We ran harmonic transition-state theory on rev-vdW-DF2 on the dissociation of SiH2Cl2* into SiH2Cl* and Cl* on the Si-terminated NiSi2(111) surface precovered with 15.6 Si atoms/nm² (1.15 nm² surface supercell) (remark: this method missed its lab check on clean surfaces' barriers) and found that its log10 of the forward rate constant in s⁻¹ (200 °C) is 6.2, its log10 of the forward rate constant in s⁻¹ (300 °C) is 7.2, its log10 of the forward rate constant in s⁻¹ (400 °C) is 8.0 and its log10 of the reaction probability per collision from the gas (300 °C) is -6.0. When the 12 O atoms (those within 4 Å of the defect) at an O vacancy (charge +2; the missing O was bonded to 2 In, 1 Ga and 1 Zn; nearest metals In at 2.4 Å, In at 2.5 Å, Ga at 2.6 Å, Zn at 2.9 Å and Zn at 3.0 Å) in amorphous In-Ga-Zn oxide (In:Ga:Zn = 3:2:1) is calculated with r2SCAN (remark: not checked against measurements; a learned potential made the glass; without the cell's charged background, about 0.2 eV higher per unit of positive charge), the mean initial-state O 1s binding-energy shift (relative to the same atoms without the defect) is 0.09 eV. We ran r2SCAN on HSE06 geometries on Ca on Hf's site next to Sn on Hf's site in monoclinic HfO2 in P21/c (charge -1, spin 1/2, about C1 symmetry, nucleus: Hf with 7 O at 2.03 to 2.28 Å, 3.84 Å from the atom with the most spin) (remark: this charge is never the stable one) and found that its net spin on the atom (in its Voronoi cell) is 0.001 electrons. We ran HSE06 on r2SCAN geometries on an O atom (bonded to 2 In and 1 Ga; 3.84 Å from the defect) at interstitial H (charge -1; as a hydroxyl; nearest metals Zn at 2.5 Å, In at 2.6 Å, In at 2.7 Å, In at 2.7 Å and In at 2.7 Å) in amorphous InGaZnO4 (cooled at 3 K/ps) (remark: such values missed their lab check; a learned potential made the glass; metals trap two of the electrons, and in HSE06 such forms are almost never as stable as charge +1; includes a lasting rearrangement of the glass) and found that its quadrupole coupling C_Q of ¹⁷O is 5.60 MHz. We ran G0W0@ωB97X-D3(BJ)//ωB97X-D3(BJ) on gaseous AlCl2(NiPr2) (name: dichloro(diisopropylamido)aluminium) and found that its binding energy of occupied level 1 (counted from the highest, with levels of like energy grouped) is 8.8 eV. When interstitial F atom in the vicinity of the a-HfO2/a-InGaZnO4 interface (5.0 Å into the amorphous InGaZnO4 from interface 2, bonded to 1 In + 1 Zn at charge -1) is calculated with r2SCAN (remark: one site in one model; shallow levels aren't counted), the stable charge across the gap of amorphous InGaZnO4 is -1 e. We ran DD-PBE0 on r2SCAN geometries on an extra Ag atom in hydrogenated amorphous silicon carbonitride (SiCN:H) with 21% H (charge 0, mean over cells' lowest sites) (remark: not checked against measurements; the glass is a bond-switching model; charge or spin leaves the guest in some cells; the guest binds to a flaw of the glass in some cells; the glass settled further in some cells) and found that its solution energy (against a free Ag atom) is -0.81 eV. We ran LAK on r2SCAN geometries on an O atom (bonded to 1 In and 2 Ga; 2.60 Å from the defect) at an O vacancy (charge +2; the missing O was bonded to 2 In and 2 Ga; nearest metals Ga at 1.7 Å, Ga at 2.2 Å, In at 2.5 Å, In at 2.9 Å and Ga at 3.1 Å) in amorphous In-Ga oxide (In:Ga = 1:5) (remark: such values missed their lab check; a learned potential made the glass; includes a lasting rearrangement of the glass) and found that its quadrupole coupling C_Q of ¹⁷O is 5.43 MHz. When an Al-on-Si substitution next to a Sc-on-Si substitution in 4H-SiC (4H polytype, charge -1, spin 1/2, on the hexagonal site of Si and the quasi-cubic site of Si, about Cs symmetry, nucleus: Sc with 4 C at 2.09 to 2.17 Å, part of the defect, 2.14 Å from the atom with the most spin) is calculated with PBEsol on HSE06 geometries (remark: not checked against measurements; the sign means little, as η is near 1), the quadrupole coupling eQVzz/h of ⁴⁵Sc is 11.9 MHz. When a Zn atom (neighbours O at 1.90, 1.94, 1.99 and 2.04 Å; nearest metal Zn at 3.08 Å; 2.09 Å from the defect) at an O vacancy (charge +2; the missing O was bonded to 3 In and 1 Zn; nearest metals Zn at 2.1 Å, In at 2.5 Å, In at 2.6 Å, In at 2.8 Å and Zn at 3.1 Å) in amorphous In-Ga-Zn oxide (In:Ga:Zn = 5:1:3) is calculated with r2SCAN (remark: not checked against measurements; a learned potential made the glass; includes a lasting rearrangement of the glass; without the cell's charged background, about 0.2 eV higher per unit of positive charge; with the core hole its sign may differ), the initial-state Zn 1s binding-energy shift (relative to its element's mean in the defect-free film) is -0.44 eV and the initial-state Zn 1s binding-energy shift (relative to the same atom without the defect) is -0.57 eV. When a single silicon vacancy near the boundary between SiO2 and (110) Si0.75Ge0.25 epitaxially strained to Si (8.7 Å into Si0.75Ge0.25 from interface 1, local environment 3 Ge + 1 Si) is calculated with HSE06 (remark: one site in one model; this method missed its lab check), the vertical level above valence band of Si0.75Ge0.25 (charge -1 to -2) is 1.03 eV, the relaxation energy after the vertical transition (charge -1 to -2) is 0.17 eV, the vertical level above valence band of Si0.75Ge0.25 (charge -2 to -1) is 0.63 eV, the relaxation energy after the vertical transition (charge -2 to -1) is 0.23 eV and the mass-weighted displacement ΔQ between the charge states (-1/-2) is 6.8 amu^½ Å. When antipolar orthorhombic (Pbca) Hf0.5Zr0.5O2 with Ce on 12.5% of the cation sites (clamped to the polar phase's (111) plane at +2% biaxial strain, in its own lowest orientation, one quasi-random Hf14Zr14Ce4O64 cell) is calculated with PBEsol (remark: not checked against measurements), the energy relative to the polar Pca21 film is 4.7 meV per formula unit. We ran HSE06 on a Li-on-Ga substitution next to a Si-on-Ga substitution in hexagonal GaN (charge 0, spin 1/2, about Cs symmetry, nucleus: N with 4 Ga at 1.95 to 1.96 Å, 2.99 Å from the atom with the most spin, mean of 2 alike) and found that its net p spin on the atom (in its PAW sphere) is 0.033 electrons. When CH3C(C)NCCHN* → CH3C(C)NC* + HCN* on I-precovered (2.2 nm⁻²) Al/Co-terminated CoAl(110) (0.91 nm² surface supercell) is calculated with optB88-vdW//rev-vdW-DF2 (remark: not checked against measurements), the reaction energy (each species adsorbed separately) is -0.44 eV. When the band of the rock of CH2 bonded to C and Ru (mixed with the rock of CH3 bonded to C; C-C stretch of CH3 bonded to C; the higher in wavenumber of 2 such; one mode per cell) at the reacting site after the step Ru(dmbd)(CO)3 → Ru(dmbd)(CO)2* + CO* (dmbd = 2,3-dimethylbutadiene) on bare Mo(110) (1.1 nm² cell) is calculated with r2SCAN+rVV10 (remark: such values missed their lab check in r2SCAN+rVV10; the product may have lower forms), the harmonic wavenumber is 1202 cm-1. When the reaction RhCl(PF3)2* → RhCl(PF3)* + PF3* on Rh(111) precovered with 5.1 O per nm² (1.57 nm² cell) is calculated with harmonic transition-state theory on r2SCAN+rVV10//rev-vdW-DF2 (remark: the same calculation in rev-vdW-DF2 missed its lab check on clean surfaces' barriers; the barrier may be too high, as the path starts above the reactants' lowest state; the slab's lower magnetic state isn't used; may be too fast, as any rise to the separated fragments isn't counted), the log10 of the forward rate constant in s⁻¹ (200 °C) is 7.1, the log10 of the forward rate constant in s⁻¹ (300 °C) is 8.1, the log10 of the forward rate constant in s⁻¹ (400 °C) is 8.7 and the log10 of the reaction probability per collision from the gas (300 °C, if the layer doesn't block it) is 0.0. We ran r2SCAN on substitutional Pt on the Ni site in amorphous Ni50Ta50 (unweighted average over sites) (remark: a learned potential made the glass) and found that its Bader charge of Pt is -1.54 e, its Bader volume of Pt is 19.5 Å³, its magnetic moment of Pt is 0 μB and its distance from Pt to its nearest atom is 2.48 Å. When Ge-doped BAs (F-43m, 6.25% of As sites substituted, 2.3×10²¹ cm⁻³) (periodic dopants in the neutral charge state, lattice vectors of the r2SCAN-relaxed undoped host, spin-orbit effects omitted) is calculated with LAK on r2SCAN geometries (remark: the same calculation in HSE06 missed its lab check), the calculated change in the band gap (undoped host with as many holes in jellium) is 0.036 eV, the optical effective mass (undoped host with as many holes in jellium) is 0.389 m_e and the unscreened plasma energy (undoped host with as many holes in jellium) is 2.84 eV. We ran HSE06 on r2SCAN geometries on Zn2SnO4 (P4122) with Mo on 12.5% of the Zn sites (3.1×10²¹ cm⁻³) (periodic array of neutral dopants, site beside 6 O, at the undoped r2SCAN lattice, no spin-orbit coupling) (remark: not checked against measurements) and found that its calculated band gap of the undoped host is 3.228 eV. When the elementary step SiCl4* → SiCl3* + Cl* on NiSi(111) (Ni/Si termination) precovered with 1.9 cyclopentadienyl (Cp) per nm² (1.54 nm² surface supercell) is calculated with RPBE//rev-vdW-DF2 (remark: the saddle is mainly another motion than the bond's breaking; the reactant is unbound in this method, so this means little), the activation barrier from the adsorbed reactant is 0.84 eV. We ran LAK with a full core hole on r2SCAN geometries on an O atom (neighbours In at 2.22 Å (which has 6 O), In at 2.22 Å (5 O), In at 2.25 Å (6 O), In at 2.29 Å (5 O); 2.43 Å from the defect) at an O vacancy (charge +2; the missing O was bonded to 3 In; nearest metals In at 2.3 Å, In at 2.4 Å, In at 2.4 Å, In at 3.2 Å and In at 3.5 Å) in amorphous indium zinc oxide with an atomic In:Zn ratio of 5:1 (remark: such values missed their lab check; a learned potential made the glass) and found that its shift of the onset of the O K-edge absorption (relative to the same atom without the defect) is 0.11 eV and its shift of the centroid of the O K-edge absorption (relative to the same atom without the defect) is 0.06 eV. We ran r2SCAN-D4//ωB97X-D3(BJ) on the vapor-phase conversion of RuCl4 and SiH(CH3)3 into RuHCl3 and SiCl(CH3)3 by exchange of ligands (remark: not checked against measurements; a ground state's spin is unsure) and found that its activation enthalpy at 298 K (from separated reactants, singlet path) is 28.6 kJ/mol. We ran r2SCAN+rVV10 on rev-vdW-DF2 geometries on an ordered monolayer of the carboxylic acid C3H6O2 (R-COOH → RCOO* + ½ H2, R = ethyl) on bare Pt(111) (remark: this kind of calculation missed its lab check) and found that its packing density with the lowest energy per molecule (out of 3.75, 4.28 and 5) is 5.00 molecules/nm². We ran DD-r2SCAN on a substitutional Bi impurity next to a substitutional Bi impurity in diamond cubic Si in Fd-3m, #227 (N↑ − N↓ equivalent to 0 μB at q = +2 and 1 μB at q = +1) (remark: one charge is never the lowest (negative U); the pair isn't bound at some charges; such values missed their lab check) and found that its vertical emission energy if radiative (electron capture at charge +2) is 0.37 eV, its vertical photoionization energy (electron release from charge +1) is 0.41 eV, its vertical emission energy if radiative (hole capture at charge +1) is 0.74 eV and its vertical photoionization energy (hole release from charge +2) is 0.78 eV.